r2SCAN run on monoclinic Li₄CuSbO₅ in C2/m finished: volume = 10.2 Å³ per atom
HSE06 run on orthorhombic La₃InS₆ in Pnn2 finished: calculated band gap = 1.82 eV
a calculation of effective masses (r2SCAN on HSE06's structure, without spin-orbit coupling) run on cristobalite-like BPO₄ finished: mean hole mass = 5.42 mₑ, density-of-states mass of the electrons = 0.57 mₑ, electron mass in the lightest direction = 0.57 mₑ, electron mass in the heaviest direction = 0.58 mₑ, electrons' distance to the next band at their edge = 1.32 eV, density-of-states mass of the holes = 15.02 mₑ
rev-vdW-DF2 run on trigonal Hg₃TaF₆ in P-31m finished: volume = 17.4 Å³ per atom